Q: What does DFT-r2SCAN give for melt-quenched amorphous Hf0.73Al0.27O1.451N0.276 (remark: a learned potential made the glass)?
A: The low-frequency dielectric constant is 18.2.

Task: estimate the r2SCAN with HSE06's shift result for melt-quenched amorphous Si0.82Y0.13Mg0.05O0.846N0.692 (remark: a learned potential made the glass).
Answer: computed optical gap E_opt from Tauc extrapolation 4.97 eV and index of refraction (n) for 633 nm light 1.813

Q: What does DFT-r2SCAN give for melt-quenched amorphous Si0.72Ta0.28O1.07N0.713 (remark: a learned potential made the glass)?
A: The E_form is -2.057 eV per atom.

Task: estimate the r2SCAN+rVV10 result for melt-quenched amorphous 49.3Al2O3-50.7SiO2 (mol%) (remark: a learned potential made the glass).
Answer: density 2.886 g/cm³, Young's modulus (Y) 126 GPa, average cation CN 4.32, avg. bond length 1.749 angstrom and E_form -3.09 eV per atom

Q: What does DFT-r2SCAN give for melt-quenched amorphous 57.5Ta2O5-42.5ZrO2 (mol%) (remark: a learned potential made the glass)?
A: The low-frequency dielectric constant is 20.7.

Q: What does r2SCAN with HSE06's shift give for amorphous In66Hf23Al11 oxide (remark: a learned potential made the glass)?
A: The index of refraction (n) for 633 nm light is 2.054.

Q: What does DFT-r2SCAN give for amorphous Zn59In26Sn9Ga6 oxide (remark: a learned potential made the glass)?
A: The low-frequency dielectric constant is 15.1.

Task: estimate the r2SCAN+rVV10 result for melt-quenched amorphous Si0.69Ca0.31O0.55N0.76 (remark: a learned potential made the glass).
Answer: density 2.905 g/cm³, Young's modulus (Y) 131 GPa, average cation CN 4.63, avg. bond length 2.021 angstrom and E_form -2.00 eV per atom

Q: What does r2SCAN+rVV10 give for melt-quenched amorphous Ge7S82Se11 (remark: a learned potential made the glass)?
A: The density is 2.378 g/cm³, the Young's modulus (Y) is 9.33 GPa, the mean number of nearest neighbours is 2.13, the avg. bond length is 2.139 angstrom and the E_form is 0.0205 eV per atom.

Q: What does DFT-r2SCAN give for amorphous In34Sn34Zn32 oxide (remark: a learned potential made the glass)?
A: The low-frequency dielectric constant is 16.2.

Q: What does r2SCAN with HSE06's shift give for melt-quenched amorphous Ge31Sb13Se56 (remark: a learned potential made the glass)?
A: The index of refraction (n) for 1550 nm light is 3.116.

Q: What does r2SCAN+rVV10 give for amorphous Si51Al38Sr11 oxynitride with 41% N (remark: a learned potential made the glass)?
A: The density is 3.127 g/cm³, the Young's modulus (Y) is 144 GPa, the average cation CN is 4.40, the avg. bond length is 1.907 angstrom and the E_form is -2.29 eV per atom.

Q: What does DFT-r2SCAN give for a-Zr63Ti37 (remark: a learned potential made the glass)?
A: The density is 5.925 g/cm³, the mean number of nearest neighbours is 12.2, the avg. bond length is 3.094 angstrom and the E_form is 0.137 eV per atom.

Q: What does r2SCAN+rVV10 give for melt-quenched amorphous As17Sb7S47Se29 (remark: a learned potential made the glass)?
A: The density is 3.502 g/cm³, the Young's modulus (Y) is 13.4 GPa, the avg. bond length is 2.324 angstrom and the E_form is -0.00582 eV per atom.

Task: estimate the DFT-r2SCAN result for melt-quenched amorphous Hf0.5Zr0.5O1.333N0.444 (remark: a learned potential made the glass).
Answer: low-frequency dielectric constant 25.3

Q: What does r2SCAN+rVV10 give for amorphous As31Ge6Te56S7 (remark: a learned potential made the glass)?
A: The density is 5.165 g/cm³, the Young's modulus (Y) is 18.8 GPa, the mean number of nearest neighbours is 2.48, the avg. bond length is 2.620 angstrom and the E_form is 0.0798 eV per atom.

Q: What does DFT-r2SCAN give for melt-quenched amorphous Al0.63Zr0.37O0.825N0.573 (remark: a learned potential made the glass)?
A: The low-frequency dielectric constant is 15.8.

Q: What does r2SCAN with HSE06's shift give for melt-quenched amorphous As31Ge31S38 (remark: a learned potential made the glass; this method failed a lab check: Tauc gap, between like materials)?
A: The computed optical gap E_opt from Tauc extrapolation is 1.22 eV.

Task: estimate the DFT-r2SCAN result for melt-quenched amorphous 58SnO2-22ZnO-14HfO2-6SiO2 (mol%) (remark: a learned potential made the glass).
Answer: low-frequency dielectric constant 14.8

Task: estimate the r2SCAN+rVV10 result for melt-quenched amorphous 64.6SnO2·22In2O3·13.4ZnO (remark: a learned potential made the glass).
Answer: density 6.609 g/cm³, Young's modulus (Y) 116 GPa, average cation CN 5.66, avg. bond length 2.096 angstrom and E_form -1.75 eV per atom

Task: estimate the DFT-r2SCAN result for melt-quenched amorphous 23.5In2O3-45.7ZnO-30.9SiO2 (mol%) (remark: a learned potential made the glass).
Answer: low-frequency dielectric constant 12.1

Q: What does DFT-r2SCAN give for amorphous Ge21In15Te64 (remark: a learned potential made the glass)?
A: The low-frequency dielectric constant is 31.0.

Q: What does r2SCAN+rVV10 give for melt-quenched amorphous 43.4PbO-20.5Al2O3-36.1HfO2 (mol%) (remark: a learned potential made the glass)?
A: The density is 7.340 g/cm³, the Young's modulus (Y) is 75.9 GPa, the average cation CN is 5.09, the avg. bond length is 2.148 angstrom and the E_form is -2.80 eV per atom.

Task: estimate the r2SCAN+rVV10 result for melt-quenched amorphous 66.7SnO2-30.8SiO2-2.6In2O3 (mol%) (remark: a learned potential made the glass).
Answer: density 5.183 g/cm³, Young's modulus (Y) 96.0 GPa, average cation CN 5.23, avg. bond length 1.965 angstrom and E_form -2.05 eV per atom